Calculated properties

Within r²SCAN+rVV10, an As1 Sb3 Se6(10-1) slab (P21/m) (outermost layer Se, subsurface Sb, Se and Sb, from the bulk band edges) is found to have an ionization potential of 5.09 eV.

an Ag2 Ba1 F2 Se2 Sr1(100) slab (P4mm) (outermost layer SrAgSeF, subsurface BaAgSeF, from the bulk band edges) was studied in HSE06 hybrid DFT, where its ionization potential equals 4.92 eV.